Calculated properties

We ran RPBE//rev-vdW-DF2 on the reaction of gaseous WBr₅ with 13/4 SiH₂Cl₂(g) to give solid WSi₂, 5/4 SiBr₄(g) and 13/2 HCl(g) (remark: this method missed its lab check, putting depositions too far uphill) and found that its electronic energy of reaction is 1.17 eV, its Δ_rG at 200 °C, p_i = 1 bar for every gas is -0.75 eV, its Δ_rG at 300 °C, p_i = 1 bar for every gas is -1.12 eV and its Δ_rG at 400 °C, p_i = 1 bar for every gas is -1.49 eV.
When dissociative ionization of gas-phase WClBr₂ by electron impact to give WBr₂⁺ + Cl + 2e⁻ is calculated with r²SCAN-D4//ωB97X-D3(BJ) (remark: not checked against measurements), the thermodynamic threshold (T = 0 K) is 12.26 eV.
We ran r2SCAN on an O atom (bonded to 1 In and 2 Ga; 2.92 Å from the defect) at an O vacancy holding two H (charge +2; as one H on metal and a hydroxyl; the missing O was bonded to 1 In, 1 Ga and 1 Zn; nearest metals In at 2.0 Å, Ga at 2.0 Å, Zn at 2.5 Å, Zn at 2.9 Å and Ga at 2.9 Å) in a-InGaZnO₄ (cooling rate 3 K/ps) (remark: such values missed their lab check; a learned potential made the glass) and found that its ¹⁷O QCC (C_Q) is 5.02 MHz and its asymmetry parameter η of the electric field gradient tensor is 0.58.
When an O atom (bonded to 1 In and 3 Zn; 3.88 Å from the defect) at interstitial H (charge +1; as a hydroxyl; nearest metals Zn at 2.6 Å, In at 2.6 Å, In at 2.8 Å, Zn at 2.8 Å and Ga at 3.0 Å) in non-crystalline In–Ga–Zn oxide with [In]:[Ga]:[Zn] = 1:1:2 is calculated with HSE06 on r²SCAN geometries (remark: such values missed their lab check; a learned potential made the glass), the ¹⁷O QCC (C_Q) is -1.69 MHz.
When the strontium–barium neutral-atom pair in isolation (lowest state found, referenced to the free atoms) is calculated with scalar-relativistic MP2 (remark: not checked against measurements), the interaction energy ΔE_int at 0.35 Å is 8227.7 eV, the interaction energy ΔE_int at 0.4 Å is 5634.5 eV, the interaction energy ΔE_int at 0.45 Å is 4033.1 eV, the interaction energy ΔE_int at 0.5 Å is 2997.5 eV, the interaction energy ΔE_int at 0.6 Å is 1742.8 eV and the interaction energy ΔE_int at 0.7 Å is 1031.0 eV.
When Ge(OEt)4 adsorbed on α-cristobalite SiO2(101) with 4.9 single silanols per nm² (coverage 0.61 per nm², intact) is calculated with r²SCAN+rVV10, the net Bader charge of the adsorbate is 0.07 e and the vacuum energy level shift on adsorption is -0.92 eV.
When the mean line of the regular O atoms 3 to 5.5 Å from the metal in the monoclinic ZrO2(010) in a stack of m-phase ZrO₂(010) film between TiN(001) contacts is calculated with PBEsol on r²SCAN geometries (remark: one small model of the interface; the stack has a lower, rebuilt form), the std. dev. over atoms of the initial-state O 1s BE shift is 0.17 eV.
We ran LAK on RhSi (P2₁/c) (r2SCAN-relaxed structure, a < b < c) and found that its ⟨v_F⟩ is 3.87 ×10⁵ m/s.
When a slab model of the tetragonal Hf₀.₅Zr₀.₅O₂ (110) surface (P42/nmc, free-standing, 7 cation layers) (3.6 x 3.6 x 5.2 Å reference cell for hkl, interleaved Hf and Zr planes, uncovered surfaces) is calculated with r²SCAN+rVV10 (remark: this method missed its lab check; the film left that phase as it relaxed, and what it became depends on the search), the bulk-referenced out-of-plane strain between cation planes 1 and 2 (labeled from the higher-vacuum-level side) is 6.4 %, the bulk-referenced out-of-plane strain between cation planes 2 and 3 (labeled from the higher-vacuum-level side) is 4.2 %, the bulk-referenced out-of-plane strain between cation planes 3 and 4 (labeled from the higher-vacuum-level side) is 5.2 %, the bulk-referenced out-of-plane strain between cation planes 4 and 5 (labeled from the higher-vacuum-level side) is 4.4 %, the bulk-referenced out-of-plane strain between cation planes 5 and 6 (labeled from the higher-vacuum-level side) is 5.1 % and the bulk-referenced out-of-plane strain between cation planes 6 and 7 (labeled from the higher-vacuum-level side) is 4.8 %.
When Pt-substitutional Mo in freestanding ML 1T-PtSe₂ is calculated with HSE06 (remark: such values missed their lab check), the transition level ε(+1/0) measured from the VBM is 0.38 eV, the transition level ε(+1/0) measured down from the CBM is 1.60 eV, the position of the +1/0 defect transition level relative to E_vac is -5.76 eV, the transition level ε(0/-1) measured from the VBM is 1.20 eV, the transition level ε(0/-1) measured down from the CBM is 0.78 eV and the position of the 0/-1 defect transition level relative to E_vac is -4.94 eV.
We ran PBE0-D3(BJ)//ωB97X-D3(BJ) on dissociative ionization of gas-phase SO₂Br₂ by electron impact to give SOBr₂⁺ + O + 2e⁻ (remark: not checked against measurements) and found that its thermodynamic threshold (T = 0 K) is 14.05 eV.
We ran ωB97M-V//ωB97X-D3(BJ) on gaseous GaClBr (name: bromochlorogallium) and found that its Ga 4s component of the MO emptied upon vertical ionization is 38 %, its Br 4p component of the MO emptied upon vertical ionization is 23 %, its Cl 3p component of the MO emptied upon vertical ionization is 17 %, its Ga 4p component of the MO emptied upon vertical ionization is 16 %, its proportion of the orbital vacated on vertical ionisation lying outside the occupied shells of the free atoms is 6 % and its root-mean-square (RMS) radius of the orbital from which the electron is removed in vertical ionization is 2.0 Å.